Calculated properties

Q: What does r2SCAN+rVV10 give for the reaction N-H* + ZrCl4 → N-ZrCl3* + HCl (first ligand exchange) on α-cristobalite SiO2(101) with 4.9 NH2 per nm² (1.63 nm² cell) (remark: the surface is metastable, as it has a lower form)?
A: The length of the new Zr-N bond in the product is 2.08 Å.

Task: estimate the r2SCAN+rVV10//rev-vdW-DF2 result for orthorhombic iridium(VI) fluoride (remark: not checked against measurements; open d shells are described poorly without a U).
Answer: harmonic free energy of formation at 200 °C (from solid Ir and F2 gas at 1 bar) -1.320 eV/atom, harmonic free energy of formation at 300 °C (from solid Ir and F2 gas at 1 bar) -1.257 eV/atom and harmonic free energy of formation at 400 °C (from solid Ir and F2 gas at 1 bar) -1.195 eV/atom